Simulation summary

| Formula | Symmetry | Case | Method | Remark | Result |
|---|---|---|---|---|---|
| Ba2PdHg3Ga4 | P-4m2 | on the lattice of Ba2PdAu3Ga4 | r2SCAN | - | D(E) averaged from about 0.2 eV below to about 0.2 eV above EF 0.409 states/eV per atom |
| Ru5Ir | Amm2 | on the lattice of Fe5Ir | HSE06 | - | D(E) averaged from about 0.2 eV below to about 0.2 eV above EF 0.428 states/eV per atom |
| lead tin selenide Pb3SnSe4 | I-42m | at the lattice parameters of Cd3SnSe4 | r2SCAN | - | D(E) averaged from about 0.2 eV below to about 0.2 eV above EF 0.416 states/eV per atom |
| AuCu2GaS4 | I-42m | +2% biaxial strain in the (001) plane | PBEsol | - | D(E) averaged from about 0.2 eV below to about 0.2 eV above EF 0.631 states/eV per atom; ΔE vs. the undeformed cell 2.927 meV atom⁻¹; mean biaxial stress (tension positive) 1.254 GPa |
| Mg3Y4Sn intermetallic | R-3m | - | PBEsol | - | D(E) averaged from about 0.2 eV below to about 0.2 eV above EF 0.772 states/eV per atom |
| vanadium tungsten silicide V2WSi6 | C222 | +2% uniaxial strain parallel to [001] | r2SCAN | - | D(E) averaged from about 0.2 eV below to about 0.2 eV above EF 0.477 states/eV per atom; ΔE vs. the undeformed cell 6.577 meV atom⁻¹; axial stress under uniaxial loading (tensile positive) 7.785 GPa |
| chromium manganese gold nitride CrMn2AuN | P4/mmm | - | PBEsol | doubtful | D(E) averaged from about 0.2 eV below to about 0.2 eV above EF 1.011 states/eV per atom |
| tantalum tungsten germanide Ta2WGe2 | P4/mbm | (001) in-plane biaxial strain of +1.5% | LDA | - | D(E) averaged from about 0.2 eV below to about 0.2 eV above EF 0.568 states/eV per atom; ΔE vs. the undeformed cell 7.218 meV atom⁻¹; mean biaxial stress (tension positive) 4.649 GPa |
| SrPd5 intermetallic | F-43m | - | HSE06 | - | D(E) averaged from about 0.2 eV below to about 0.2 eV above EF 0.580 states/eV per atom |
| vanadium lead carbide V3PbC | Cmcm | at 8 GPa | LDA | - | D(E) averaged from about 0.2 eV below to about 0.2 eV above EF 0.698 states/eV per atom |
| Co2Au3In2Bi intermetallic | Pmm2 | at 4 GPa | r2SCAN | - | D(E) averaged from about 0.2 eV below to about 0.2 eV above EF 0.509 states/eV per atom; spin polarisation near the Fermi level -43.54 %; largest local spin magnetic moment μ_spin 1.752 μB |
| Zr2Pt2GaAl | P-6m2 | - | SG4 | - | D(E) averaged from about 0.2 eV below to about 0.2 eV above EF 0.543 states/eV per atom |
| MoAg4 | I4/m | on the lattice of MoPd4 | vdW-DF2 | - | D(E) averaged from about 0.2 eV below to about 0.2 eV above EF 1.158 states/eV per atom |
| CoCu3Sn4 intermetallic | P-3m1 | - | BLYP | - | D(E) averaged from about 0.2 eV below to about 0.2 eV above EF 0.418 states/eV per atom |
| Cd3LaZr2 intermetallic | P4/mmm | - | LDA | - | D(E) averaged from about 0.2 eV below to about 0.2 eV above EF 1.032 states/eV per atom |
| scandium oxide Sc3O | P6322 | - | WC | - | D(E) averaged from about 0.2 eV below to about 0.2 eV above EF 1.439 states/eV per atom |
| hafnium nickel germanide HfNiGe | P4/nmm | - | MS-PBEl | - | D(E) averaged from about 0.2 eV below to about 0.2 eV above EF 0.449 states/eV per atom |
| NbMoIr2Co4 | Cmmm | - | r2SCAN | - | D(E) averaged from about 0.2 eV below to about 0.2 eV above EF 0.456 states/eV per atom; spin polarisation near the Fermi level -33.84 %; largest local spin magnetic moment μ_spin 0.832 μB |
| Sb1 Se1 | Imm2 | - | r2SCAN+D3(BJ) | - | D(E) averaged from about 0.2 eV below to about 0.2 eV above EF 0.043 states/eV per atom |
| HfCoGa2 intermetallic | Cmcm | (100) in-plane biaxial strain of -1% | PBEsol | - | D(E) averaged from about 0.2 eV below to about 0.2 eV above EF 0.459 states/eV per atom; ΔE vs. the undeformed cell 2.175 meV atom⁻¹; mean biaxial stress (tension positive) -2.380 GPa |
| AuCu4 intermetallic | I4/mmm | - | vdW-DF-C09 | - | D(E) averaged from about 0.2 eV below to about 0.2 eV above EF 0.279 states/eV per atom |
| W3Au intermetallic | Pm-3n | -0.8% uniaxial strain parallel to [111] | AM05 | doubtful | D(E) averaged from about 0.2 eV below to about 0.2 eV above EF 0.619 states/eV per atom |
| Fe3Pt4In intermetallic | Pmmm | - | LDA | - | D(E) averaged from about 0.2 eV below to about 0.2 eV above EF 0.677 states/eV per atom; spin polarisation near the Fermi level -40.12 %; largest local spin magnetic moment μ_spin 2.864 μB; MAE density (easy axis if positive) -5.360 MJ/m³; orbital magnetic moment of the most magnetic element 0.065 μB |
| Ag2 Mg3 P2 S1 | P4/mmm | at 4 GPa | r2SCAN | - | D(E) averaged from about 0.2 eV below to about 0.2 eV above EF 0.356 states/eV per atom |
| niobium boride Nb3B2 | P4/mbm | (001) in-plane biaxial strain of +1.2% | BEEF-vdW | - | D(E) averaged from about 0.2 eV below to about 0.2 eV above EF 0.274 states/eV per atom |
| La2Bi2In2O | I4/mmm | - | PBEsol | - | D(E) averaged from about 0.2 eV below to about 0.2 eV above EF 0.547 states/eV per atom; G_VRH 12.68 GPa; polycrystalline Young's modulus (Hill) 34.88 GPa; second-order elastic constant C11 63.34 GPa; second-order elastic constant C12 35.82 GPa; second-order elastic constant C13 29.20 GPa |
| barium copper phosphide BaCu2P2 | I4/mmm | (100) in-plane biaxial strain of +2.4% | r2SCAN | - | D(E) averaged from about 0.2 eV below to about 0.2 eV above EF 0.509 states/eV per atom; ΔE vs. the undeformed cell 9.487 meV atom⁻¹; mean biaxial stress (tension positive) 3.379 GPa |
| Cd5Cu3 intermetallic | I4mm | - | r2SCAN | - | D(E) averaged from about 0.2 eV below to about 0.2 eV above EF 0.233 states/eV per atom |
| Ta3Ru4Zn intermetallic | R-3m | - | LDA | - | D(E) averaged from about 0.2 eV below to about 0.2 eV above EF 0.545 states/eV per atom |
| hafnium molybdenum nitride HfMo3N4 | C2/m | -3% uniaxial strain parallel to [001] | r2SCAN | - | D(E) averaged from about 0.2 eV below to about 0.2 eV above EF 0.328 states/eV per atom; ΔE vs. the undeformed cell 13.70 meV atom⁻¹; axial stress under uniaxial loading (tensile positive) -13.95 GPa |
| V7Ir intermetallic | I4/mmm | - | LDA | - | D(E) averaged from about 0.2 eV below to about 0.2 eV above EF 0.880 states/eV per atom |
| Mg4PdZn2 intermetallic | R-3m | - | r2SCAN | - | D(E) averaged from about 0.2 eV below to about 0.2 eV above EF 0.291 states/eV per atom |